Simulation summary

With HSE06 ΔSCF on r²SCAN+rVV10 geometries, we obtain for a surface Zn atom (bonded to 3 O, and to Cl of the adsorbate; level with the adsorbate-free surface's top heavy atom; one of 4 alike) beside the adsorbed product of the step HfCl4 → HfCl3* + Cl* on bare wurtzite ZnO(10-10) (coverage 0.75 per nm²) (remark: its lab check passed, but had no case like this; its calibration, in a metal, may not carry over; the product may have lower forms) a binding energy Eb of the zinc 2p3/2 level with respect to the vacuum level of the surface without adsorbates (calibrated to one measured line) of 1026.58 eV.